Calculated properties

crystal, space group, method, remark, ρ_ph along the a axis at 673 K [μΩ-cm], "electrical resistivity due to phonon scattering at 673 K, current along b [μΩ-cm]", c-axis phonon-limited resistivity at 673 K [μΩ-cm], direction-averaged phonon-limited resistivity at 673 K [μΩ-cm]
orthorhombic Ta₃B₄, Immm, RPBE + Boltzmann transport, the same calculation in r2SCAN missed its lab check, 22.9, 29.7, 32.9, 27.8
orthorhombic Pd₂In, Pnma, RPBE + Boltzmann transport, the same calculation in r2SCAN missed its lab check, 63.9, 26.4, 19.0, 28.3